Within PET-MAD-S 1.6 (machine-learned potential), a (110)-oriented surface of aluminum (8.5-Å-thick slab) is found to have a surface formation energy of 1.13 J/m2. In the lab, Al (Fm-3m) shows a mean surface energy of 0.98 J/m² (crystal-vapor). A (10-10)-oriented surface of HfWN2 (space group P-3m1) (10.1-Å-thick slab) was studied in SevenNet-0 (machine-learned potential), where its surface formation energy equals 0.21 J/m2. Within WC, a (010)-oriented surface of NbW (space group Cmmm) (20.5-Å-thick slab) (remark: doubtful: it includes the strain energy of another functional's geometry) is found to have a surface formation energy of 2.92 J/m2. A (110)-oriented surface of SnSeS (space group Imma) (10.6-Å-thick slab) was studied in r2SCAN, where its surface formation energy equals 0.33 J/m2. A (0001)-oriented surface of phenacite-type germanium nitride (7.8-Å-thick slab) was studied in PET-OMAD-S+D3(BJ) (machine-learned potential), where its surface formation energy equals 2.41 J/m2. A (10-10)-oriented surface of TaNb2N3 (space group R32) (7.4-Å-thick slab) was studied in r2SCAN, where its surface formation energy equals 3.28 J/m2. A (11-20)-oriented surface of ordered TiSe0.5S0.5 (space group P-6m2) (11.5-Å-thick slab) was studied in r2SCAN, where its surface formation energy equals 1.08 J/m2. Within SCAN, a (001)-oriented surface of NaCl-type rubidium bromide (17.0-Å-thick slab) (remark: doubtful: it includes the strain energy of another functional's geometry) is found to have a surface formation energy of 0.12 J/m2. A (110)-oriented surface of FeNi2 (space group Pmmm) (4.0-Å-thick slab) was studied in PBEsol, where its surface formation energy equals 2.32 J/m2. A (100)-oriented surface of ordered PtGe0.5Si0.5 (space group Pmn21) (7.3-Å-thick slab) was studied in PBEsol, where its surface formation energy equals 1.52 J/m2. Within PBE, a (110)-oriented surface of fcc cobalt (11.0-Å-thick slab) (remark: doubtful: it includes the strain energy of another functional's geometry) is found to have a surface formation energy of 2.47 J/m2. Measurements on Co (Fm-3m) find a mean surface energy of 2.282 J/m² (high temperature, near melting point). Within r2SCAN+rVV10, the (11-20) surface of wurtzite MgTe (space group P63mc) (11.4 Å film) (remark: doubtful: it includes the strain energy of another functional's geometry) is found to have a surface formation energy of 0.44 J/m2.